DFT results

When the reaction N(g) → N(surface) on N/Si(100), coverage 13.5 N nm⁻², adsorbed on the clean p(2×2) buckled-dimer reconstruction (1.18 nm² surface cell) is calculated with rev-vdW-DF2//r2SCAN+rVV10 (remark: r2SCAN+rVV10 missed its lab check on metals; a rebuilt layer, which a real surface needn't reach), the coverage-averaged reaction energy, 0 → this coverage is -6.68 eV.

When a Si atom (bonded to 4 O at 1.59 to 1.82 Å; 2.9 Å from the defect's centre; 6.1 Å into the amorphous SiO2 from the other interface) at an O vacancy (charge +2; 4.6 Å into the amorphous SiO2 from the interface) in a stack of orthorhombic Hf0.5Zr0.5O2(100) slab supported on non-crystalline SiO2 is calculated with HSE06 ΔSCF (remark: atoms' shifts narrowly missed their lab check; one small model of the interface; the alloy is an ordered stand-in; atoms move off their sites; the frozen core made Si's shifts 12% too large in test molecules; not converged with the cell's size), the core-level shift (CLS) of Si 2p from its mean binding energy inside the pristine (defect-free) amorphous SiO2 is 1.54 eV.